Simulation summary

| Compound | Space group | Theory | Result | lab value |
|---|---|---|---|---|
| Ca3Te2 | R-3m | r2SCAN+rVV10 | ε2 at 3 eV excluding the intraband (Drude) term 1.4; ε2 at 5 eV excluding the intraband (Drude) term 5.8 | - |
| AgDySi | P-62m, #189 | DFT-r2SCAN | optical absorption per unit volume of a small spherical particle in water between 400 and 700 nm 11 μm²/μm³; optical absorption per unit volume of a small spherical particle in water between 700 and 1350 nm 4.0 μm²/μm³ | - |
| GdNiC2 | Amm2 | DFT-r2SCAN | zz component of the Gd electric-field-gradient tensor in its principal axis system 4.14 ×10²¹ V/m²; EFG asymmetry parameter η at the Gd site 0.68; absolute value of the nuclear quadrupole coupling constant of gadolinium 127 MHz; highest ν_NQR(Gd) 68.4 MHz; zz component of the Ni electric-field-gradient tensor in its principal axis system 1.23 ×10²¹ V/m²; EFG asymmetry parameter η at the Ni site 0.59 | - |
| Ba2GeTe5 | Cm, #8 | r2SCAN+rVV10 | elastic shear modulus 8.3 GPa; Young's modulus 22.5 GPa; Poisson's coefficient ν 0.35; volumetric mass density 5.41 g/cm³; B 24.1 GPa; universal elastic anisotropy (AU) 8.9 | Ba2GeTe5 (orthorhombic): density 5.863 g/cm³ (single crystal, X-ray density) |
| Y4SbAsTe2 | P2/m, #10 | r2SCAN+rVV10 | zz component of the Sb electric-field-gradient tensor in its principal axis system 1.14 ×10²¹ V/m²; EFG asymmetry parameter η at the Sb site 0.41; absolute value of the nuclear quadrupole coupling constant of antimony 14.9 MHz; highest ν_NQR(Sb) 4.34 MHz; zz component of the As electric-field-gradient tensor in its principal axis system 0.95 ×10²¹ V/m²; EFG asymmetry parameter η at the As site 0.88 | - |
| Cu2Pd9Mg | P4/mmm, #123 | DFT-r2SCAN | average imaginary part of the interband relative permittivity (800–2500 nm) 41 | - |
| AuFeSb4 | P2/m, #10 | DFT-r2SCAN | elastic tensor component C44 35.4 GPa; elastic tensor component C55 56.5 GPa; elastic tensor component C66 46.5 GPa; elastic tensor component C15 0.8 GPa; elastic tensor component C25 7.3 GPa; elastic tensor component C35 4.6 GPa | - |
| La8SiSb5 | I-4 | r2SCAN+rVV10 | mean Bader atomic volume of lanthanum 25.4 Å³; mean Bader atomic volume of silicon 35.5 Å³; mean Bader atomic volume of antimony 41.1 Å³ | - |